zinc-blende gallium(III) antimonide(110) surface (t_film = 6.6 Å) was studied in PBE, where its surface energy γ equals 0.47 J/m².

Within PBE, w-boron nitride(11-20) surface (t_film = 6.4 Å) is found to have an ionization potential of 6.47 eV.

Within LDA, the (010) surface of PdNi3GeSi (P21/m) (3.8 Å film) is found to have a density of states N(E) averaged over approximately EF ± 0.2 eV of 1.008 states/eV per atom.

Within r²SCAN, GaAl3Sb2As2 (Cmm2) is found to have an electron effective mass of 0.14 m_0.